Simulation summary

Formula, Symmetry, Method, Remark, Result
ordered Hg₀.₂Zn₀.₈Te, P3m1, MACE-MPA-0 (machine-learned potential), -, C44 16.30 GPa; Poisson's ratio (Hill) 0.312; polycrystalline longitudinal elastic wave velocity vl 3.437 km s⁻¹; aggregate shear-wave velocity VS 1.797 km s⁻¹; Debye temperature from elastic constants 190.1 K
Pt₃AuZn₄ intermetallic, P4/mmm, PET-MAD-S 1.6 (machine-learned potential), -, C44 58.31 GPa; Poisson's ratio (Hill) 0.348; polycrystalline longitudinal elastic wave velocity vl 3.823 km s⁻¹; aggregate shear-wave velocity VS 1.848 km s⁻¹; Debye temperature from elastic constants 253.1 K
Ta₇Mo intermetallic, P4/mmm, EAM (force field), -, C44 88.43 GPa; Poisson's ratio (Hill) 0.339; polycrystalline longitudinal elastic wave velocity vl 4.276 km s⁻¹; aggregate shear-wave velocity VS 2.111 km s⁻¹; Debye temperature from elastic constants 271.0 K
Al4NPAs2, P-42m, GFN1-xTB (tight binding), -, C44 32.22 GPa; Poisson's ratio (Hill) 0.323; empirically estimated Vickers hardness 4.389 GPa; polycrystalline longitudinal elastic wave velocity vl 5.781 km s⁻¹; aggregate shear-wave velocity VS 2.955 km s⁻¹; Debye temperature from elastic constants 370.2 K
TaW₅Ti₂ intermetallic, I4/mmm, EAM (force field), -, C44 128.5 GPa; Poisson's ratio (Hill) 0.290; polycrystalline longitudinal elastic wave velocity vl 4.998 km s⁻¹; aggregate shear-wave velocity VS 2.720 km s⁻¹; Debye temperature from elastic constants 355.1 K
Ca₂SbBr, R3̄m, PET-OMAD-S (machine-learned potential), -, C44 18.04 GPa; Poisson's ratio (Hill) 0.246; polycrystalline longitudinal elastic wave velocity vl 3.593 km s⁻¹; aggregate shear-wave velocity VS 2.084 km s⁻¹; Debye temperature from elastic constants 220.2 K
InAlBi2, I-42d, DFT-PBEsol, -, C44 23.80 GPa; Poisson's ratio (Hill) 0.299; polycrystalline longitudinal elastic wave velocity vl 3.082 km s⁻¹; aggregate shear-wave velocity VS 1.649 km s⁻¹; Debye temperature from elastic constants 168.0 K
SrAuZn2Sn, I4mm, SevenNet-l3i5 (machine-learned potential), -, C44 4.02 GPa; Poisson's ratio (Hill) 0.441; polycrystalline longitudinal elastic wave velocity vl 2.870 km s⁻¹; aggregate shear-wave velocity VS 0.929 km s⁻¹; Debye temperature from elastic constants 109.7 K
KBC, P63/mmc, DFT-PBEsol, -, C44 50.29 GPa; Poisson's ratio (Hill) 0.180; polycrystalline longitudinal elastic wave velocity vl 9.264 km s⁻¹; aggregate shear-wave velocity VS 5.786 km s⁻¹; Debye temperature from elastic constants 845.5 K
IrCd₂ intermetallic, Fm3̄m, DFT-PBEsol, -, C44 25.00 GPa; Poisson's ratio (Hill) 0.395; polycrystalline longitudinal elastic wave velocity vl 3.576 km s⁻¹; aggregate shear-wave velocity VS 1.492 km s⁻¹; Debye temperature from elastic constants 182.8 K
HgCd₂S₂Te, P3m1, PET-MAD-S 1.6 (machine-learned potential), -, C44 12.09 GPa; Poisson's ratio (Hill) 0.365; polycrystalline longitudinal elastic wave velocity vl 3.397 km s⁻¹; aggregate shear-wave velocity VS 1.564 km s⁻¹; Debye temperature from elastic constants 171.6 K
CoMn8, I4/mmm, PET-OMat-S (machine-learned potential), not the ground state, C44 138.0 GPa; Poisson's ratio (Hill) 0.175; polycrystalline longitudinal elastic wave velocity vl 5.007 km s⁻¹; aggregate shear-wave velocity VS 3.142 km s⁻¹; Debye temperature from elastic constants 461.3 K
NbTa4, I4/mmm, SevenNet-0 (machine-learned potential), -, C44 5.81 GPa; Poisson's ratio (Hill) 0.473; polycrystalline longitudinal elastic wave velocity vl 3.746 km s⁻¹; aggregate shear-wave velocity VS 0.848 km s⁻¹; Debye temperature from elastic constants 109.5 K
cadmium mercury zinc selenide Cd₂Hg₃Zn₃Se₈, P3m1, DFT-PBEsol, -, C44 15.22 GPa; Poisson's ratio (Hill) 0.356; polycrystalline longitudinal elastic wave velocity vl 3.435 km s⁻¹; aggregate shear-wave velocity VS 1.624 km s⁻¹; Debye temperature from elastic constants 183.3 K
CaNiCu₂ intermetallic, R3m, PET-OMat-S (machine-learned potential), -, C44 14.40 GPa; Poisson's ratio (Hill) 0.303; polycrystalline longitudinal elastic wave velocity vl 4.382 km s⁻¹; aggregate shear-wave velocity VS 2.331 km s⁻¹; Debye temperature from elastic constants 297.4 K
strontium gold phosphide SrAuP, P6̄m2, SevenNet-l3i5 (machine-learned potential), -, C44 14.53 GPa; Poisson's ratio (Hill) 0.351; polycrystalline longitudinal elastic wave velocity vl 3.397 km s⁻¹; aggregate shear-wave velocity VS 1.629 km s⁻¹; Debye temperature from elastic constants 189.4 K